DFT-PBEsol run on tungsten niobium oxide WNbO4 (space group No. 65), -1.5% uniaxial strain along [010], other dimensions held finished: avg. NN distance r_NN = 1.973 angstrom, minimum first-shell distance around O = 1.952 angstrom, longest O bond length in the first coordination shell = 2.062 angstrom
DFT-PBE run on PtHg2GaPb2 (space group R-3m), +1.5% shear strain between [0001] and [11-20] finished: avg. NN distance r_NN = 2.916 angstrom, minimum first-shell distance around Hg = 2.920 angstrom, longest Hg bond length in the first coordination shell = 3.492 angstrom
DFT-PBEsol run on titanium bismuth scandium oxide TiBiSc2O6 (space group No. 146), on the lattice of TiBiFe2O6 finished: avg. NN distance r_NN = 1.992 angstrom, average of the 6 shortest interatomic distances from the Sc site = 2.064 angstrom
DFT-r2SCAN run on Zr6TiGeO16 (space group No. 5), -3.6% biaxial strain in the (001) plane, other dimensions held finished: avg. NN distance r_NN = 1.932 angstrom, minimum first-shell distance around O = 1.758 angstrom, longest O bond length in the first coordination shell = 2.151 angstrom
PBE+D3(BJ) run on molybdenum vanadium sulfide MoVS4 (space group No. 187), -3.6% biaxial strain in the (0001) plane, other dimensions held finished: avg. NN distance r_NN = 2.342 angstrom, minimum first-shell distance around S = 2.310 angstrom, longest S bond length in the first coordination shell = 2.374 angstrom
DFT-PBEsol run on HfGeO4 (space group P-4m2), on the lattice of HfSnO4 finished: avg. NN distance r_NN = 1.987 angstrom, average of the 4 shortest interatomic distances from the Ge site = 1.972 angstrom
rev-vdW-DF2 run on iron telluride FeTe (space group No. 129), on the lattice of FeSe finished: avg. NN distance r_NN = 2.507 angstrom, average of the 4 shortest interatomic distances from the Te site = 2.507 angstrom
DFT-PBEsol run on cadmium aluminum oxide CdAl2O4 (space group No. 160), on the lattice of CdGa2O4 finished: avg. NN distance r_NN = 1.946 angstrom, average first-shell bond length around the Al site = 1.950 angstrom
PBE+D3(BJ) run on WMoS2Te2 (space group No. 187), +2.25% shear strain between [11-20] and [0001] finished: avg. NN distance r_NN = 2.564 angstrom, minimum first-shell distance around Te = 2.687 angstrom, longest Te bond length in the first coordination shell = 2.692 angstrom
DFT-PBE run on V6AlSb (space group Pm-3) (remark: doubtful) finished: avg. NN distance r_NN = 2.415 angstrom
DFT-r2SCAN run on tungsten titanium carbide WTiC (space group No. 33), on the lattice of WMoC finished: avg. NN distance r_NN = 2.101 angstrom, average of the 3 shortest interatomic distances from the Ti site = 2.120 angstrom
DFT-PBE run on ordered Ge0.5Sn0.5I2, 2D sheet, +0.75% biaxial strain in its plane finished: avg. NN distance r_NN = 3.083 angstrom, vertical distance between the top and bottom atoms = 3.618 angstrom, minimum first-shell distance around Ge = 3.054 angstrom, longest Ge bond length in the first coordination shell = 3.065 angstrom
DFT-r2SCAN run on tin zinc sulfide SnZnS2, 2D sheet, on the lattice of SnZnSe2 finished: avg. NN distance r_NN = 2.484 angstrom, vertical distance between the top and bottom atoms = 4.533 angstrom, average of the 3 shortest interatomic distances from the S site = 2.484 angstrom
DFT-r2SCAN run on intermetallic IrCu6Al (space group No. 166), -3% biaxial strain in the (0001) plane, other dimensions held finished: avg. NN distance r_NN = 2.423 angstrom, minimum first-shell distance around Ir = 2.474 angstrom, longest Ir bond length in the first coordination shell = 2.828 angstrom
DFT-PBE run on ordered InAs0.6Sb0.4 (space group No. 5), on the lattice of Ga5As3Sb2 finished: avg. NN distance r_NN = 2.539 angstrom, average of the 4 shortest interatomic distances from the In site = 2.574 angstrom
DFT-PBE run on TiZrO4 (space group I-4m2), on the lattice of HfZrO4 finished: avg. NN distance r_NN = 2.056 angstrom, average of the 6 shortest interatomic distances from the Ti site = 2.052 angstrom